Hf3S5Te (space group R3, no. 146) by r²SCAN+rVV10 (remark: doubtful: it includes the strain energy of another functional's geometry) => heat of formation -1.72 eV/atom
(11-20) Ga2VNb3C2 surface (space group P3m1, no. 156), 6.1-Å-thick slab by GGA-PBEsol => DOS near EF (about ±0.2 eV) 0.711 states/eV per atom